Computed values

Compound	Space group	Method	Remark	Result
CoPt₂Cu	P4/mmm, no. 123	HSE12s	-	cell volume per atom 14.0 Å³/atom
HfZrTaCu	I4/mmm	PET-OMat-S (machine-learned potential)	-	Debye characteristic temperature from elastic data 275.9 K
NbZr₂CN₂	I4mm, no. 107	DFT (PBEsol)	-	ρλ figure of merit for basal-plane transport 7.069 10⁻¹⁶ Ω m²; ρλ along the c-axis 19.76 10⁻¹⁶ Ω m²; Hill-averaged Poisson ratio 0.245; longitudinal wave velocity of the polycrystalline aggregate 8.157 km s⁻¹; polycrystalline transverse sound velocity 4.742 km s⁻¹; Debye characteristic temperature from elastic data 691.2 K
Ti4RhCu	P4/mmm	DFT-LDA	doubtful: it includes the strain energy of another functional's geometry	ΔE_f -0.35 eV per atom
ZrPtCuSn	F4̄3m, no. 216	HSE06 hybrid DFT	-	mean density of states in a window of roughly ±0.2 eV centred on E_F 0.309 states/eV per atom; avg. Fermi velocity v_F 7.007 10⁵ m/s
Mg3ZnSe4	P4/mmm	r2SCAN meta-GGA	-	ΔE_f -1.22 eV per atom
HfTiAgCu	P4mm, no. 99	optB88-vdW	-	mean density of states in a window of roughly ±0.2 eV centred on E_F 0.591 states/eV per atom; avg. Fermi velocity v_F 4.040 10⁵ m/s
Mo3IrRuAl3	P3m1	DFT (PBEsol)	without LO-TO splitting	highest phonon wavenumber at q = 0 (without LO–TO splitting) 401 cm⁻¹